Calculated properties

| Crystal | Space group | Case | Method | Result |
|---|---|---|---|---|
| BiScSe₂Te | - | two-dimensional structure | GGA-PBE | calculated smallest valence-to-conduction band gap at the same k-point 1.054 eV |
| trigonal MgCdHgS₃ | P3m1 | - | PET-MAD-S 1.6 (machine-learned potential) | modulus of rigidity (Hill average) 15.58 GPa; Hill-averaged Young's modulus 42.87 GPa; elastic stiffness constant C11 83.47 GPa; elastic stiffness constant C12 47.63 GPa; elastic stiffness constant C13 41.18 GPa; elastic stiffness constant C33 89.30 GPa |
| monoclinic MnZnSb₂O₇ | C2 | uniaxial [010] strain of +1.6% | r²SCAN | volume per atom 14.3 Å³ per atom |
| monoclinic GeSiO₄ | C2/m | under an applied pressure of 1.5 GPa | GGA-PBEsol | volume per atom 8.6 Å³ per atom |